Simulation summary

formula, space group, method, real part ε1 of the complex permittivity for 633 nm light, imaginary relative permittivity (2nk) at 633 nm
CuMgPdZr, "F-43m, no. 216", r2SCAN meta-GGA, -0.45, 12